Experiment gives In2O3 (R-3c) a = 5.478, c = 14.51 Å (rhombohedral). PBE gives rhombohedral indium(III) oxide a unit-cell parameter a of 5.581 Å and a unit cell dimension c of 14.77 Å.
PBE gives W₃Ge₂Si₄ (Fmm2, No. 42) a unit-cell parameter a of 4.624 Å, a unit-cell edge length b of 13.87 Å, a unit cell dimension c of 8.009 Å, a crystallographic density D_x of 10.46 g/cm³, an average nearest-neighbor distance of 2.624 Å and a shortest interatomic contact of 2.611 Å.
Experimentally, AgZn (Pm-3m) has a = 3.156 Å (CsCl type). r2SCAN predicts that β′-AgZn (Pm-3m) has a unit-cell parameter a of 3.142 Å, a crystallographic density D_x of 9.274 g/cm³, an average nearest-neighbor distance of 2.721 Å and an average nearest-neighbor distance around Zn (CN = 8) of 2.721 Å.
Experiment gives InS (orthorhombic, Pnnm) a density of 5.2 g/cm³ (298 K). r2SCAN gives indium monosulfide (InS) (Fm3̄m, No. 225) a unit-cell parameter a of 5.639 Å, a crystallographic density D_x of 5.439 g/cm³, an average nearest-neighbor distance of 2.820 Å and an average nearest-neighbor distance around S (CN = 6) of 2.820 Å.
PBE gives NbSiC₂ (R3m, No. 160) a unit-cell parameter a of 3.207 Å, a unit cell dimension c of 16.70 Å, a crystallographic density D_x of 4.857 g/cm³, an average nearest-neighbor distance of 1.966 Å and a shortest interatomic contact of 1.927 Å.
PBE gives Si₄CGe₃ (Pm, No. 6) a unit-cell parameter a of 6.501 Å, a unit-cell edge length b of 3.767 Å and a unit cell dimension c of 12.36 Å.
Measurements on InNaSe2 (R-3m) find a = 3.972, c = 20.89 Å (CsCl2I type). PBEsol predicts that InNaSe₂ (R3̄m, No. 166) has a unit-cell parameter a of 3.966 Å and a unit cell dimension c of 20.88 Å.
PBEsol predicts that an O dopant on a N site in Ti₂CN (C2/m, No. 12) (x_O = 25%) has a unit-cell parameter a of 9.968 Å, a unit-cell edge length b of 3.009 Å, a unit cell dimension c of 5.210 Å, an avg. dopant–NN distance (6 neighbors) of 2.171 Å and a relative change in volume per atom of 0.354 %.